Calculations on ScMnAsO in P4/nmm (parallel spin configuration) with SCAN+rVV10 yield a largest on-site spin moment of 2.202 Bohr magnetons.

Calculations on C13H10N4S5 in C2 (at p = 1 GPa) with rVV10 (remark: without LO-TO splitting) yield a maximum zone-center phonon frequency (no LO-TO splitting) of 3276 1/cm.

With LAK, we obtain for Ba2SrTlO in P4/mmm an enthalpy of formation of -1.34 eV per atom.

Calculations on InGaN2 in R3m (+2.4% shear strain between [11-20] and [1-100]) with r²SCAN yield an E(ε) − E(0) of 2.056 meV atom⁻¹ and a shear stress component of 2.023 GPa.